Computed values

Task: estimate the r2SCAN meta-GGA result for the (11-20) surface of Pt3Pd2Zn4 [P-3m1] (4.3 Å film).
Answer: mean distance to the nearest neighbour 2.557 Å, distance between the film's outermost nuclei 2.384 Å and shortest distance between two atoms 2.536 Å

Q: What does r2SCAN meta-GGA give for the (110) facet of FeB-type titanium monoboride (5.4 Å slab)?
A: The mean distance to the nearest neighbour is 1.983 Å, the distance between the film's outermost nuclei is 4.823 Å and the shortest distance between two atoms is 1.711 Å.

Task: estimate the DFT (PBEsol) result for a (110) film of CaZnIn4 (about 13 Å thick (on the ordered crystal's own axes), with Li for the outermost Ca).
Answer: mean distance to the nearest neighbour 2.857 Å, height between the outermost atoms 12.25 Å and distance from a replaced site to the nearest atom of the rest of the film 2.890 Å

Task: estimate the DFT (PBEsol) result for the (110) facet of BaPdZnSb2 [P4/nmm, no. 129] (4.8 Å slab).
Answer: mean distance to the nearest neighbour 2.790 Å, distance between the film's outermost nuclei 2.834 Å and shortest distance between two atoms 2.632 Å

Q: What does r2SCAN meta-GGA give for the (110) facet of Pt4Pd5Zn [Pmmm, no. 47] (4.5 Å slab)?
A: The mean distance to the nearest neighbour is 2.663 Å, the distance between the film's outermost nuclei is 2.504 Å and the shortest distance between two atoms is 2.643 Å.

Task: estimate the HSE06 hybrid DFT result for the (010) facet of ordered PbS0.2Se0.4Te0.4 [Immm, no. 71] (9.3 Å slab).
Answer: mean distance to the nearest neighbour 3.020 Å, distance between the film's outermost nuclei 6.480 Å and shortest distance between two atoms 2.840 Å

Q: What does DFT (PBEsol) give for a film, in (001) orientation, of YZn3 (approximately 10 Å thick, with Li on the outermost Zn sites)?
A: The mean distance to the nearest neighbour is 2.673 Å, the height between the outermost atoms is 9.383 Å and the distance from a replaced site to the nearest atom of the rest of the film is 2.656 Å.

Q: What does r2SCAN meta-GGA give for the (100) facet of Yb3Co [Pnma, no. 62] (7.1 Å slab)?
A: The mean distance to the nearest neighbour is 2.886 Å, the distance between the film's outermost nuclei is 5.814 Å and the shortest distance between two atoms is 2.856 Å.

Q: What does r2SCAN meta-GGA give for the (110) facet of Y3ScAg2 [P4/mmm, no. 123] (7.5 Å slab)?
A: The mean distance to the nearest neighbour is 3.072 Å, the distance between the film's outermost nuclei is 5.339 Å and the shortest distance between two atoms is 3.025 Å.

Q: What does r2SCAN meta-GGA give for the (110) facet of ordered Hf0.5Zr0.5Ag [P4mm, no. 99] (9.7 Å slab)?
A: The mean distance to the nearest neighbour is 2.841 Å, the distance between the film's outermost nuclei is 7.475 Å and the shortest distance between two atoms is 2.777 Å.

Q: What does r2SCAN meta-GGA give for the (101) facet of Nb2Rh [I4/mcm, no. 140] (8.0 Å slab)?
A: The mean distance to the nearest neighbour is 2.599 Å, the distance between the film's outermost nuclei is 6.316 Å and the shortest distance between two atoms is 2.531 Å.

Task: estimate the r2SCAN meta-GGA result for the (100) facet of WRhPt [Imm2, no. 44] (4.1 Å slab).
Answer: mean distance to the nearest neighbour 2.557 Å, distance between the film's outermost nuclei 2.740 Å and shortest distance between two atoms 2.320 Å